Simulation summary

* wurtzite GaN (P63mc), Ag on Ga's site, charge 0, spin 1, about Cs symmetry: HSE net spin on all the Ag atoms 0.46 electrons, net spin on all the Ga atoms 0.00 electrons, net spin on all the N atoms 1.55 electrons